Computed values

1. Ra-Au compound RaAu in Pnma, No. 62, (102) slab: r2SCAN work function Φ 2.42 eV
2. Ba8CuZnGa2N8(31-4) in C2/m, No. 12: r2SCAN+rVV10 γ_surf 0.51 J m-2